At the r2SCAN level, Ba2SrSn3O9 [P2/m, #10] (using the Ba2SrTi3O9 cell parameters) shows a mean electron effective mass of 0.26 electron masses.
According to vdW-DF2, BaAlGa [P-6m2, #187] has an elastic constant C13 of 13.51 GPa, an elastic constant C33 of 57.97 GPa, an elastic constant C44 of 19.13 GPa, a Poisson's ratio (Hill average) of 0.212, a longitudinal speed of sound in a polycrystal of 3.917 km/s and a transverse speed of sound in a polycrystal of 2.367 km/s.
At the PBE level, HfTi2GeO8 [Imm2, #44] shows a density of 5.953 g/cm³, a mean distance to the nearest neighbour of 1.950 Å, a lattice constant a of 6.567 Å, a lattice constant b of 6.642 Å, a lattice constant c of 6.074 Å and a mean distance from the Ti site to its 6 nearest neighbours of 1.989 Å.
At the AM05 level, Ti2PBr [P-6m2] shows a calculated band gap of 0.00 eV.
At the CHGNet 0.3.0+D3(BJ) (machine-learned potential) level, greenockite (cadmium(II) sulfide) (+3% (0001) biaxial strain) shows an energy relative to the unstrained cell of 9.506 meV/atom and a mean in-plane stress, positive in tension of 1.606 GPa.
At the PBEsol level, double perovskite Cs2NaScBr6 shows a volume of 33.2 Å³ per atom.
At the PBE+U level, RbPdFeF5 [Imma, #74] shows a formation energy of -2.36 eV per atom.
At the PBEsol level, Fe2PBr [R-3m, #166] (at 9 GPa) shows a lattice constant a of 3.353 Å, a lattice constant c of 16.64 Å, a density of 6.842 g/cm³, a mean distance to the nearest neighbour of 2.277 Å, a shortest distance from Br to its first shell of neighbours of 2.683 Å and a longest distance from Br to its first shell of neighbours of 2.683 Å.
According to PBEsol, Mg3SeTe2 [I-4m2, #119] has a mean electron effective mass of 0.19 electron masses.
At the revPBE level, PbBF4I [F-43m, #216] shows a volume of 19.2 Å³ per atom.
According to PET-OMat-S (machine-learned potential), Ruddlesden-Popper Ba2PbO4 [I4/mmm] (at 15 GPa) has a lowest optical phonon at the zone centre (negative if imaginary) of 96.36 cm⁻¹.
According to PET-OMat-S (machine-learned potential), ZnFeC2O6 [R-3] has a shear modulus (Hill average) of 51.70 GPa, a Young's modulus (Hill average) of 133.8 GPa, an elastic constant C11 of 229.3 GPa, an elastic constant C12 of 89.44 GPa, an elastic constant C13 of 58.96 GPa and an elastic constant C33 of 140.2 GPa.
According to PBEsol, CdZnTe2 [R3m] has a lowest optical phonon at the zone centre (negative if imaginary) of 33.72 cm⁻¹.
According to PET-OMat-S (machine-learned potential), Al3PAs2 [Imm2] has a bulk modulus of 72 GPa.
According to PBEsol, Sc2InGaO6 [R3, #146] (+1% (0001) biaxial strain) has an energy relative to the unstrained cell of 2.282 meV/atom and a mean in-plane stress, positive in tension of 3.443 GPa.
At the PBE level, In2Al2As2SbP [Pm, #6] (-2% (100) biaxial strain) shows an energy relative to the unstrained cell of 5.962 meV/atom and a mean in-plane stress, positive in tension of -1.785 GPa.
At the PBE level, SnGe [P6_3/mmc, #194] shows a volume of 25.1 Å³ per atom.
According to r2SCAN+rVV10, ScPt3 [Pm-3m, #221] (using the ScGa3 cell parameters) has a density of states within about 0.2 eV of the Fermi level of 0.724 states/eV per atom, a mean Fermi velocity of 3.864 10⁵ m/s, a shear modulus (Hill average) of 79.53 GPa, a Young's modulus (Hill average) of 205.0 GPa, an elastic constant C11 of 244.2 GPa and an elastic constant C12 of 120.7 GPa.
According to AM05, a sheet of PtPdSe2S2 (remark: doubtful) has a hole mass (harmonic mean over directions) of 2.216 m_e.
At the MS2 level, TaSbSe5 [I4mm] shows a density of states within about 0.2 eV of the Fermi level of 0.440 states/eV per atom.
According to PBE, TiFeCoPt [P4mm, #99] has a volume of 13.6 Å³ per atom.
At the PBE level, KLiNb2O6 [R3] shows a mean electron effective mass of 1.09 electron masses.
At the PBE+D3(BJ) level, In2Ga2PBi3 [Pmm2, #25] shows a density of states within about 0.2 eV of the Fermi level of 0.093 states/eV per atom.
At the LDA level, Mg2AuCu3 [R-3m, #166] shows a density of states within about 0.2 eV of the Fermi level of 0.420 states/eV per atom.